Computed values

| crystal | symmetry | case | functional | remark | bulk modulus K [GPa] |
|---|---|---|---|---|---|
| KLi2IrH6 | P-3m1 | - | SG4 | - | 22 |
| MnPd3Ni4 | I4/mmm | - | PET-OMat-S (machine-learned potential) | - | 158 |
| Ca2MgRu2 | Immm | - | r2SCAN | - | 75 |
| ZnNbF6 | Fm-3m | - | PBEsol | - | 91 |
| Sc2Cu2GeSiSb2 | P-4m2 | - | r2SCAN | - | 84 |
| FeCu3 | I4/mmm | - | SevenNet-l3i5 (machine-learned potential) | - | 133 |
| ScNbN2 | P-3m1 | - | PET-OMAD-S (machine-learned potential) | - | 246 |
| NbCoCu4 | F-43m | - | HSE06 | doubtful: a missing or small moment may come from starting with too little spin, or none | 179 |
| Ti2NiAl3 | R-3m | - | MACE-MPA-0 (machine-learned potential) | - | 130 |
| SrBa2YTe4 | P2/m | on the lattice of SrCa2YTe4 | MACE-MPA-0 (machine-learned potential) | - | 68 |
| Mo4Mn5CrCo2 | C2/m | - | r2SCAN | - | 298 |
| Ru4NiAl5 | C2/m | - | SevenNet-l3i5 (machine-learned potential) | - | 211 |
| TiMo2AlC2 | P63/mmc | - | MACE-MPA-0 (machine-learned potential) | - | 222 |
| CdBiI | P2_1/m | - | r2SCAN+D3(BJ) | - | 18 |
| TaW2 | Fd-3m | - | PET-OMat-S (machine-learned potential) | - | 244 |
| Hg3BeSTe3 | R3m | - | r2SCAN | - | 47 |